RPBE gives Th diffusion along the Σ11 (113)[1-10] symmetric tilt grain boundary in fcc Ir (remark: the same calculation in r2SCAN missed its lab check) an energy difference between substitutional Th and the most stable state of Th there of 1.50 eV and a ΔE(Th_Ir–V_Ir) vs. the lowest-energy Th configuration there of 0.00 eV.